[GGA-PBE] AlGa2In5Sb8 [Amm2], neutral lithium in an interstitial position, 32-atom supercell, referenced to the pure elements (remark: doubtful): defect formation energy = -0.3 eV
[GGA-PBE] GeO8Zr3 [I-42m], neutral missing zirconium atom (4-fold site), 24-atom supercell, referenced to the pure elements (remark: doubtful: it includes the strain energy of another functional's geometry): defect formation energy = 16.0 eV
[GGA-PBE] wurtzite GaN [P6_3mc], neutral lithium in an interstitial position, Ga-rich chemical potentials, 36 atoms per supercell, biaxial ε∥ = +2% in (0001) (remark: doubtful: it includes the strain energy of another functional's geometry): defect formation energy = 2.2 eV
[LDA] AlGa2InO6 [R3], neutral indium-on-gallium antisite (site 2 of 2), 40-atom supercell, referenced to the pure elements: defect formation energy = 1.2 eV
[PET-OMat-S (machine-learned potential)] Ba3Ca [P6_3/mmc], neutral carbon in an interstitial position, 24-atom cell, Ca-rich growth conditions: defect formation energy = 1.2 eV
[GGA-PBE] Al13Os4 [P-1], neutral osmium-on-aluminum antisite (site 5 of 7), 34-atom cell, Os-rich growth conditions: defect formation energy = 0.7 eV
[PBE+D4] laitakarite (Bi4Se3) [R-3m], neutral Bi vacancy (next to 3 Bi and 3 Se), under +0.8% of biaxial strain in the (0001) plane, 28-atom cell, Bi-rich (remark: doubtful: it includes the strain energy of another functional's geometry): defect formation energy = 1.6 eV
[LDA] CSi [R3m], neutral lithium in an interstitial position, C-rich chemical potentials, 54 atoms per supercell, biaxial ε∥ = +2% in (111) (remark: doubtful: it includes the strain energy of another functional's geometry): defect formation energy = 1.0 eV